{"formula": "InGaZnO4 with an amorphous structure", "case": "H atom (neighbours Ga at 1.56 Å (which has 3 O); nearest O at 2.45 and 2.49 Å) at an O vacancy holding two H (charge +1; as one H on metal and a hydroxyl; the missing O was bonded to 1 In and 2 Ga; nearest metals Ga at 2.0 Å, Ga at 2.2 Å, In at 2.3 Å, Zn at 2.9 Å and Zn at 3.0 Å)", "xc": "HSE06 on r2SCAN geometries", "remark": "a learned potential made the glass; it may ionize in a larger cell; this form is never the stable one in HSE06", "s-like net spin within the atom's PAW radius [electrons]": 0.006}